DFT results

amorphous InGaZnO4 of low density (5.53 g/cm³), O atom (neighbours Ga at 1.84 Å (which has 4 O), Zn at 1.96 Å (4 O), In at 2.15 Å (5 O)), defect-free, quenched sample 4 / LAK ΔSCF on r2SCAN geometries (remark: not checked against measurements; a learned potential made the glass) / core-level O 1s binding-energy shift (relative to its element's mean in the defect-free film): -0.39 eV
α-cristobalite SiO2(101) surface with 4.9 single silanol groups per nm², O atom (in C2H8AlHfO3; bonded to H, Al and Hf) of the adsorbed product of the step Hf-O-H* + AlMe3 → Hf-O-AlMe2* + CH4 (earlier: HfCl4 binds at O-H and loses Cl as HCl, then H2O replaces the grafted group's Cl with OH, releasing HCl (three times)), adsorption density 0.61 nm⁻² / HSE06 ΔSCF on r2SCAN+rVV10 geometries (remark: not checked against measurements; the product may have lower forms) / core-level O 1s binding-energy shift (relative to O bonded to 2 H in gaseous H2O): -1.10 eV
amorphous In-Ga-Zn oxide (In:Ga:Zn = 5:1:6), O atom (neighbours Zn at 1.95 Å (which has 4 O), Zn at 2.03 Å (4 O), Zn at 2.08 Å (3 O), In at 2.21 Å (5 O); 2.55 Å from the defect) at interstitial H (charge -1; as H on metal; nearest metals Zn at 1.7 Å, Zn at 1.8 Å, Zn at 2.7 Å, Zn at 3.1 Å and Zn at 3.2 Å) / r2SCAN ΔSCF (remark: not checked against measurements; a learned potential made the glass; usually not the lowest form at this charge; without the cell's charged background, about 0.2 eV higher per unit of positive charge) / core-level O 1s binding-energy shift (relative to its element's mean in the defect-free film): -0.31 eV